| Compound | Symmetry | System | Method | Distance between the Ge-Ge neighbours that the load stretches most (at 17.5% shear strain) [Å] | Distance between the Ge-Ge neighbours that the load stretches most (at 21% shear strain) [Å] | Distance between the Ge-Ge neighbours that the load stretches most (at 24.5% shear strain) [Å] | Distance between the Ge-Ge neighbours that the load stretches most (at 28% shear strain) [Å] | Distance between the Ge-Ge neighbours that the load stretches most (at 31.5% shear strain) [Å] | Distance between the Ge-Ge neighbours that the load stretches most (at 35% shear strain) [Å] |
|---|---|---|---|---|---|---|---|---|---|
| Ge | Fd-3m, no. 227 | ordered alloy with aluminum at a site fraction x = 1/16 on the germanium sublattice, neutral Ge15Al supercell, space group F-43m, (111)[11-2] shear, all other stress components relaxed | r²SCAN | 2.501 | 2.512 | 2.522 | 2.531 | 2.539 | 2.549 |